With AM05, we obtain for F₅GaKRb [Pmmm, No. 47] (remark: doubtful: it includes the strain energy of another functional's geometry) a ΔHf of -2.72 eV per atom. With MACE-MPA-0+D3(BJ) (machine-learned potential), we obtain for O₉Se₄ [R-3, No. 148] a ΔHf of -0.73 eV per atom. With r2SCAN+SOC, we obtain for Cd₃LiPt₄ [I4/mmm, No. 139] (remark: doubtful: it includes the strain energy of another functional's geometry) a ΔHf of -0.40 eV per atom. Calculations on PtTi₄Zn [P4/mmm, No. 123] with HSE06 (remark: doubtful: it includes the strain energy of another functional's geometry) yield a ΔHf of -0.48 eV per atom. Calculations on Na₂O₅Sn₂ [C2/m, No. 12] with r²SCAN yield a ΔHf of -1.64 eV per atom. Calculations on Al₄Ni₅Ti [P4/mmm, No. 123] with r2SCAN+rVV10 yield a ΔHf of -0.61 eV per atom. Calculations on Cd3Pt4Zn [I4/mmm] with r²SCAN yield a ΔHf of -0.43 eV per atom. Calculations on As₂HfNiSr [I-4m2, No. 119] with r2SCAN+rVV10 yield a ΔHf of -0.99 eV per atom. Calculations on Cs2KAg3C6 [C2/m] with mBEEF yield a ΔHf of 0.21 eV per atom. Calculations on Ca₄O₅Zn [I4, No. 79] with MACE-MPA-0+D3(BJ) (machine-learned potential) yield a ΔHf of -2.86 eV per atom. Calculations on BaCa₂SrTe₆Zn₂ [Amm2, No. 38] with LDA yield a ΔHf of -1.28 eV per atom. With PBEsol, we obtain for H₄TeY₂ [R-3m, No. 166] a ΔHf of -0.91 eV per atom.